First-principles data

Q: What does DFT (PBE) give for cubic AuPt in Pm-3m?
A: The D_calc is 19.25 g/cm3, the mean NN distance is 2.800 Å, the length of lattice vector a is 3.234 Å and the minimum Au–neighbor distance d_min is 2.800 Å.

Q: What does DFT (PBE) give for rutile vanadium dioxide?
A: The D_calc is 4.618 g/cm3, the mean NN distance is 1.923 Å, the length of lattice vector a is 4.584 Å, the lattice parameter c is 2.839 Å and the average distance from the V site to its 6 nearest neighbors is 1.930 Å.
In the lab, it shows a density of 4.65 g/cm³ (C4 (rutile type)) and a = 4.53, c = 2.869 Å (rutile, high-temperature tetragonal phase).

Q: What does rVV10 give for monoclinic H4FeMnO4 in P2/m (remark: not the ground state)?
A: The D_calc is 3.386 g/cm3, the mean NN distance is 1.218 Å, the length of lattice vector a is 4.584 Å, the b is 3.318 Å, the lattice parameter c is 5.766 Å and the lattice parameter β (conventional cell) is 90.00 deg.

Q: What does r2SCAN meta-GGA give for SnGeO4 in P321?
A: The D_calc is 3.448 g/cm3, the mean NN distance is 1.815 Å, the length of lattice vector a is 5.367 Å, the lattice parameter c is 9.860 Å and the average distance from the Ge site to its 4 nearest neighbors is 1.742 Å.

Q: What does r²SCAN+rVV10 give for orthorhombic ordered Mo0.75W0.25Se2 in Imm2?
A: The D_calc is 7.363 g/cm3, the mean NN distance is 2.531 Å, the length of lattice vector a is 3.309 Å, the b is 26.25 Å, the lattice parameter c is 5.731 Å and the average distance from the Se site to its 3 nearest neighbors is 2.532 Å.

Task: estimate the DFT (PBEsol) result for tetragonal WVO5 in I4mm.
Answer: D_calc 4.553 g/cm3, mean NN distance 1.811 Å, length of lattice vector a 5.075 Å, lattice parameter c 8.917 Å and average distance from the V site to its 5 nearest neighbors 1.816 Å

Q: What does DFT (PBEsol) give for tetragonal trizinc diantimonide (Zn3Sb2) in P42/nmc?
A: The D_calc is 6.064 g/cm3, the mean NN distance is 2.623 Å, the length of lattice vector a is 8.964 Å, the lattice parameter c is 11.98 Å and the average distance from the Sb site to the atoms in its nearest-neighbour shell is 2.682 Å.
Experimentally, Zn3Sb2 (phase not stated) has a density of 6.327 g/cm³ (specific gravity).

Task: estimate the DFT (PBEsol) result for rhombohedral AlGa5P3Sb3 in R3.
Answer: D_calc 4.750 g/cm3, mean NN distance 2.438 Å, length of lattice vector a 7.060 Å, lattice parameter c 20.26 Å and average distance from the P site to its 4 nearest neighbors 2.432 Å

Q: What does DFT (PBEsol) give for orthorhombic Zn2MgO3 in Cmc21 (Cmc21 site ordering, fraction of unlike pairs = 33%)?
A: The D_calc is 4.738 g/cm3, the mean NN distance is 1.970 Å, the length of lattice vector a is 3.259 Å, the b is 16.82 Å and the lattice parameter c is 5.194 Å.

Task: estimate the r2SCAN meta-GGA result for trigonal Al3Ga2InP6 in P31m.
Answer: D_calc 3.396 g/cm3, mean NN distance 2.379 Å, length of lattice vector a 6.768 Å, lattice parameter c 6.422 Å and average distance from the P site to its 4 nearest neighbors 2.400 Å

Q: What does DFT (PBEsol) give for cubic perovskite lead hafnate?
A: The D_calc is 10.39 g/cm3, the mean NN distance is 2.224 Å, the length of lattice vector a is 4.107 Å and the average distance from the Hf site to its 6 nearest neighbors is 2.054 Å.

Task: estimate the DFT (PBE) result for cubic ReWO6 in Fm-3m.
Answer: D_calc 6.976 g/cm3, mean NN distance 1.897 Å, length of lattice vector a 7.627 Å and average distance from the Re site to its 6 nearest neighbors 1.894 Å

Q: What does DFT (PBEsol) give for cubic GaW3N in Pm-3m (-1.2% uniaxial strain parallel to [001])?
A: The D_calc is 15.60 g/cm3, the mean NN distance is 2.201 Å, the shortest N–neighbor distance in the first coordination shell is 2.017 Å, the maximum first-shell N–neighbour separation r_max is 2.047 Å and the ⟨ε⊥⟩ is 0.252 %.

Q: What does DFT (PBE) give for trigonal ordered Sc0.5Al0.5N in P3m1?
A: The D_calc is 3.307 g/cm3, the mean NN distance is 1.953 Å, the length of lattice vector a is 3.338 Å, the lattice parameter c is 5.200 Å and the average distance from the Al site to the atoms in its nearest-neighbour shell is 1.894 Å.

Task: estimate the DFT (PBEsol) result for rhombohedral LaRuBi2O6 in R3.
Answer: D_calc 8.456 g/cm3, mean NN distance 2.138 Å, length of lattice vector a 5.887 Å, lattice parameter c 14.80 Å and average distance from the La site to its 6 nearest neighbors 2.384 Å

Task: estimate the DFT (PBEsol) result for cubic PtNa2H6 in Fm-3m ((001) in-plane biaxial strain of +3%).
Answer: D_calc 4.166 g/cm3, mean NN distance 1.853 Å, shortest H–neighbor distance in the first coordination shell 1.645 Å, maximum first-shell H–neighbour separation r_max 1.645 Å and (001) out-of-plane strain -1.995 %